SiH₂I₂* → SiHI₂* + H* step on Co/Si-terminated CoSi(100) carrying 3.2 preadsorbed N,N'-dimethylacetamidinate (Me-amd) ligands per nm², 1.56 nm² cell, Me-amd: N,N'-dimethylacetamidinate | harmonic transition-state theory on r2SCAN+rVV10//rev-vdW-DF2 (remark: the same calculation in rev-vdW-DF2 missed its lab check on clean surfaces' barriers; it may split as it lands; the layer has a lower arrangement that the search missed; the barrier may be too low, as DFT didn't follow the whole path; the slab's lower magnetic state isn't used) | log10 of the forward rate constant in s⁻¹ (200 °C): 9.6 | log10 of the forward rate constant in s⁻¹ (300 °C): 10.1 | log10 of the forward rate constant in s⁻¹ (400 °C): 10.4
non-crystalline InGaZnO₄ formed by cooling at 270 kelvin per picosecond, O atom (bonded to 1 In, 2 Ga and 1 Zn; 3.44 Å from the defect) at interstitial H (charge +1; as a hydroxyl; nearest metals Zn at 2.3 Å, Zn at 2.6 Å, In at 2.7 Å, Ga at 2.7 Å and Zn at 2.7 Å) | DFT-r2SCAN (remark: not checked against measurements; a learned potential made the glass; without the cell's charged background, about 0.2 eV higher per unit of positive charge; with the core hole its sign may differ) | initial-state O 1s binding-energy shift (relative to its element's mean in the defect-free film): 0.83 eV | initial-state O 1s binding-energy shift (relative to the same atom without the defect): 0.16 eV
Cu [Fm-3m], Co-N pair (Co on Cu's site and interstitial N), 108-site supercell, 4.03 Å apart, sharing 1 host neighbour, N beside 6 Cu | DFT-r2SCAN | shortest N-Cu distance: 1.91 Å
BP [F4̄3m], C_B at the (111) CTB, rotational twin, defect charge q = +1 | r2SCAN (VASP) (remark: not checked against measurements; uncertain by about 0.005 eV from the potential step across the fault) | segregation energy (on the site nearest the fault plane, negative if bound, from the side of the polar fault on which the guest's energy is lower): 0.043 eV | segregation energy (on the lowest site near the fault, negative if bound, from the side of the polar fault on which the guest's energy is lower): 0.014 eV
amorphous SiO₂ surface carrying 4.1 × 10¹⁴ OH/cm², band of the umbrella of CH3 bonded to O (2 modes per cell) at the reacting site after the step O-H* + O-Hf(OMe)3* → (O)2Hf(OMe)2* + MeOH (earlier: Hf(OMe)4 monomer binds at O-H and loses OMe as MeOH), in-plane cell area of 1.5 nm² | rev-vdW-DF2 (remark: such values missed their lab check in r2SCAN+rVV10; one small patch, and a learned potential made the glass; the product may have lower forms) | harmonic wavenumber (intensity-weighted mean): 1426 cm-1
clean m-HfO₂(001), Cl atom (bonded to Hf, and to 2 Hf of the surface) of intact adsorbed HfCl4, adsorbate coverage of 0.95 per nm² | PBEsol ΔSCF on r2SCAN+rVV10 geometries (remark: not checked against measurements; the surface is metastable, as it has a lower form; partly dissociated, with a bond stretched by over 18%; a bond of the surface opens) | core-level Cl 2p3/2 binding-energy shift (relative to Cl bonded to Hf in gaseous HfCl4): -1.14 eV
single-layer MoS₂ with an amorphous HfO₂ overlayer, O atom (bonded to 3 Hf at 2.02 to 2.25 Å; 1.9 Å from the defect's centre; 4.9 Å into the amorphous HfO2 from the interface) at an O vacancy (charge +2; 5.1 Å into the amorphous HfO2 from the interface) in a stack | HSE06 on HSE06+D3(BJ) geometries (remark: one small model of the interface; includes a wider rearrangement of the stack) | intrinsic-atomic-orbital (IAO) charge of O (ground state): -0.79 e
anatase TiO2 [I41/amd], vacancy of Ti, net spin 0 μB at charge -2 and 1 μB at charge -3, in a metastable form at charge -2 | DD-r2SCAN (remark: one charge is never the lowest (negative U); a lower electronic state was found; one vibration describes it poorly; from an extrapolated curve; such values missed their lab check) | Huang Rhys factor (charge -3, from the geometry of charge -2): 110
one W atom dissolved in the fluorosilicate dielectric (SiOF) with 7% F, Fermi level in the centre of the gap | HSE06 on r2SCAN geometries (remark: not checked against measurements; the glass is a bond-switching model; no lower charge was tried) | most stable charge state: 1 e
the aqueous equilibrium [Ir(H2O)6]³⁺ + CH2N5⁻ ⇌ [Ir(CH3N5)(OH)(H2O)4]²⁺ + H2O, ligand, in any protonation state: 5-aminotetrazolate | ωB97M-V/C-PCM//B3LYP-D4 with no outer waters (remark: the same calculation in ωB97M-V/SMD missed its lab check) | log10 of the binding constant at 25 °C: 31.3
Ti₂AlC [P6₃/mmc], diffusion of interstitial Cr | DFT-r2SCAN (remark: not checked against measurements) | migration barrier (within the (001) plane): 0.24 eV | upper bound on the migration barrier (in all three dimensions): 5.35 eV | solution energy at the highest saddle (against bulk Cr): 2.24 eV
tetragonal (P42/nmc) ZrO₂:Lu with Lu at a cation-site fraction of 6.25% and compensating V_O at an O-site fraction of 1.56%, epitaxially strained to the (001) plane of the polar phase at -2% biaxial strain, in its own lowest-energy orientation, single Zr₃₀Lu₂O₆₃ SQS | HSE06 on r2SCAN+rVV10 geometries (remark: not checked against measurements) | highest filled level relative to the polar Pca21 film's (aligned at the anions): -0.04 eV | lowest empty level relative to the polar Pca21 film's (aligned at the anions): 0.65 eV
Ti(NMe2)4 adsorbed on hydroxylated β-Ga2O3(010), with 5.8 terminal OH and 5.8 bridging OH per nm², coverage 0.73 per nm², reacted: TiC8H25N4 (with H from the surface, on O) | ωB97M-V//r2SCAN+rVV10 (remark: not checked against measurements; other products may be lower) | reactive adsorption energy from the gas (negative if exothermic): -1.66 eV
the reactant complex of the gas-phase ligand exchange GaH(C2H5)2 + AlH3 → GaH2(C2H5) + AlH2(C2H5), singlet | PBE0-D3(BJ)//ωB97X-D3(BJ) (remark: not checked against measurements) | enthalpy at 298 K relative to the separated reactants: -137.6 kJ/mol
yttrium aluminum garnet (Y₃Al₅O₁₂), Cd_Y | DD-RSH-CAM (remark: the carriers may be the host's own; a charge may not be stable; a further charge may be stable; this method missed its lab check) | highest stable charge: 1 e
Ni in place of one N atom in the top plane of the TiN(100) surface, Ni relaxes off the site | rev-vdW-DF2 (remark: this method missed its lab check on pure metals) | substitution energy (Ni taken from ferromagnetic solid Ni, N returned to gaseous NH3 minus 3/2 H2): 2.68 eV | segregation energy (from the like site 4.3 Å deep, negative if this site is favored): -1.88 eV
single H atom inserted into amorphous Ru₃₇Ta₃₇N₂₆, mean across models, saddle point controlling the easiest unbounded migration path | DFT-r2SCAN (remark: a learned potential made the glass) | distance from H to the nearest host atom: 1.68 Å | coordination number of H: 3
2H-MoS₂, Se_S–F_S center, 2H stacking, cell parameters taken from experiment, defect charge +1 | DFT-r2SCAN (remark: such values missed their lab check, which had only other elements) | initial-state Mo 3d binding-energy shift from the perfect crystal (one atom 3.6 Å from the defect's centre, the lower in value of 2 sorts there): 0.33 eV | initial-state Mo 3d binding-energy shift from the perfect crystal (one atom 3.6 Å from the defect's centre, the higher in value of 2 sorts there): 0.72 eV | initial-state S 2p binding-energy shift from the perfect crystal (mean over 2 atoms 4.1 Å from the defect's centre, the lower in value of 2 sorts there): 0.40 eV | initial-state S 2p binding-energy shift from the perfect crystal (mean over 2 atoms 4.1 Å from the defect's centre, the higher in value of 2 sorts there): 0.48 eV | initial-state S 2p binding-energy shift from the perfect crystal (mean over 2 atoms 4.2 Å from the defect's centre): 0.33 eV | initial-state S 2p binding-energy shift from the perfect crystal (one atom 4.7 Å from the defect's centre): 0.39 eV
amorphous Ga-Zn oxide (Ga:Zn = 2:1), Zn atom (bonded to 4 O; 3.92 Å from the defect) at interstitial H (charge -1; as a hydroxyl; nearest metals Zn at 2.3 Å, Ga at 2.5 Å, Ga at 3.1 Å, Zn at 3.4 Å and Ga at 3.4 Å) | DFT-r2SCAN (remark: not checked against measurements; a learned potential made the glass; metals trap two of the electrons; without the cell's charged background, about 0.2 eV higher per unit of positive charge; with the core hole its sign may differ) | initial-state Zn 1s binding-energy shift (relative to its element's mean in the defect-free film): -0.80 eV | initial-state Zn 1s binding-energy shift (relative to the same atom without the defect): 0.07 eV
dissociation of adsorbed Mo(PF₃)₆ into adsorbed Mo(PF₃)₅ and PF₃ on the Si-terminated (112) surface of tetragonal MoSi₂ carrying 1.2 N(CH₃)₂ per nm², in-plane cell area 1.65 nm² | optB88-vdW//rev-vdW-DF2 (remark: the same calculation in rev-vdW-DF2 missed its lab check on clean surfaces' barriers) | activation barrier from the adsorbed reactant: 1.20 eV | energy of the transition state relative to the gas-phase reactant: 0.31 eV | energy of the transition state less that on the clean surface, both relative to the gas: -0.20 eV
H/Si(100)-(2×1) at 1 ML coverage (one H on each dimerized Si), band of the Mo-Cl stretch of Cl bonded to Mo (one mode per cell) at the reacting site after the step Si-H* + MoOCl4 → Si-MoOCl3* + HCl, in-plane cell area of 1.2 nm² | rev-vdW-DF2 (remark: the product may have lower forms) | harmonic wavenumber: 387 cm-1
near-interface regular Zr–O bond, a-ZrO₂ on a-Al₂O₃, 1.3 Å into the amorphous ZrO2 from interface 1, total charge 0, reaction: Zr-O + H2 → Zr-H + H-O | r2SCAN+rVV10 + transition-state theory with a kT/h prefactor (remark: one path at one site in one model; not checked against measurements) | log10 of the zero-point-corrected forward rate per second (at 125 °C): 9.4 | log10 of the zero-point-corrected forward rate per second (at 400 °C): 11.1 | log10 of the zero-point-corrected reverse rate per second (at 125 °C): 4.8 | log10 of the zero-point-corrected reverse rate per second (at 400 °C): 8.4
amorphous In-Ga-Zn oxide (In:Ga:Zn = 4:1:1), O atom (neighbours In at 2.08 Å (which has 6 O), In at 2.08 Å (6 O), In at 2.13 Å (5 O)), defect-free, quenched sample 5, 1 eV broadening, energy scale calibrated to ZnO's measured peak | r2SCAN with a full core hole (remark: not checked against measurements; a learned potential made the glass) | peak cross-section of the O K-edge absorption (1st of 2 peaks): 1.10 Mb | peak cross-section of the O K-edge absorption (2nd of 2 peaks): 0.83 Mb
hexagonal La₂O₃ [P3̄m1], Y_La–Si_La center, net charge +1 e | DFT-r2SCAN (remark: such values missed their lab check, which had only other elements) | initial-state La 3d binding-energy shift from the perfect crystal (mean over 2 atoms 3.2 Å from the defect's centre): 0.25 eV | initial-state La 3d binding-energy shift from the perfect crystal (one atom 3.5 Å from the defect's centre): 0.28 eV | initial-state La 3d binding-energy shift from the perfect crystal (one atom 5.0 Å from the defect's centre): -0.08 eV | initial-state La 3d binding-energy shift from the perfect crystal (mean over 2 atoms 5.3 Å from the defect's centre): 0.31 eV
bond scission in AlH(CH₃)₂* to give AlH(CH₃)* and CH₃* on the NiAl(110) slab terminated by Al and Ni and precovered with nickel at 22.4 atoms/nm², in-plane cell area 0.94 nm² | harmonic transition-state theory on optB88-vdW//rev-vdW-DF2 (remark: the same calculation in rev-vdW-DF2 missed its lab check on clean surfaces' barriers; an adsorbed state may be short-lived; the surface itself rearranges; the program warned about an electronic state; the layer rearranges into a lower form than its reference) | log10 of the backward rate constant in s⁻¹ (300 °C, per site at unit coverages): 6.8
CoSi₂ [Fm3̄m], In on Si's site near Si on Co's site | DFT-r2SCAN | relaxation volume (192-site supercell): 18.2 Å³ | distance from the defect atom to the nearest Co atom: 2.44 Å | Bader charge of the In defect atom: 0.53 e
W₂C [P3̄1m], Ta_W, element-rich limits at μ_i = μ_i(pure element) or where a vacancy formation energy reaches zero, other compounds neglected | PBEsol on r2SCAN geometries (remark: not checked against measurements) | solution energy (W-rich, Ta from bulk Ta): -1.05 eV | solution energy (C-rich, Ta from bulk Ta): -1.15 eV
the reaction Si3H8* → SiH3SiH2* + SiH3* on Ni/Si-terminated NiSi(111) precovered with 8.6 CO per nm², 1.16 nm² cell | r2SCAN+rVV10//rev-vdW-DF2 (remark: the same calculation in rev-vdW-DF2 missed its lab check on clean surfaces' barriers; the surface itself rearranges; the layer rearranges into a higher form than its reference, and a lower one may exist; the barrier may be too high, as the path starts above the reactants' lowest state) | reverse activation barrier from the separately adsorbed products: 3.35 eV
amorphous phase of In-Ga-Zn-O with 1:1:4 cation stoichiometry, Zn atom (bonded to 4 O; 3.24 Å from the defect) at an O vacancy holding two H (charge +2; as one H on metal and a hydroxyl; the missing O was bonded to 2 In and 2 Zn; nearest metals In at 1.9 Å, Zn at 2.1 Å, Zn at 2.2 Å, Ga at 3.1 Å and In at 3.2 Å) | DFT-r2SCAN (remark: such values missed their lab check; a learned potential made the glass) | quadrupole coupling C_Q of ⁶⁷Zn: 39.2 MHz | field-gradient asymmetry η: 0.42
single H trapped at an O vacancy in amorphous Sn–Zn–O with an Sn:Zn cation ratio of 1:1, site mean | DD-PBE0 (remark: a learned potential made the glass; not checked against measurements; only 4 of 12 sites gave a value) | lowest single-hop barrier (charge +1, H moves among the metals): 1.17 eV
reaction Ru(PhEt)(chd)(g) + 35/6 O3(g) → Ru(s) + C6H6(g) + 8 CO2(g) + 9/2 H2(g) + 3/2 H2O(g), PhEt: ethylbenzene, chd: 1,3-cyclohexadiene | ωB97M-V with measured sublimation enthalpies (remark: this method missed its lab check) | reaction enthalpy at 298 K: -48.10 eV
TiAlN2 [I41/amd], Cl trapped at a vacancy of Ti, Cl next to 6 N and 3 Ti and 1 Al, one Al atom moved from its own site to a site of Ti | DFT-r2SCAN | vibrational energy ħω of Cl in the fixed host (lowest of three modes): 40 meV | vibrational energy ħω of Cl in the fixed host (middle of three modes): 46 meV | vibrational energy ħω of Cl in the fixed host (highest of three modes): 53 meV